Calculated properties

Calculations on B replacing Se in Ta2Se [P4/nmm] (site fraction 1/8) with r2SCAN+rVV10 yield an a of 3.339 Å, a length of lattice vector c of 9.849 Å, an average bond length at the dopant site (5 nearest neighbors) of 2.309 Å and a volumetric strain based on volume per atom of -3.051 %.
With HSE06, we obtain for zirconium(IV) selenide [C2/m] a density of electronic states g(E) within roughly 0.4 eV on either side of the Fermi level of 0.189 states/eV per atom.
Calculations on V substituting for W in CaWO4 [I41/amd] (1 in 6) with PBEsol yield a net spin magnetic moment per cell of 1 μ_B and a max. atomic spin moment ms of 0.205 μ_B.
Calculations on the (110) surface of NbTi [P4/mmm] (slab thickness = 14.5 Å) with r2SCAN+SOC yield a surface energy of 2.14 J m⁻².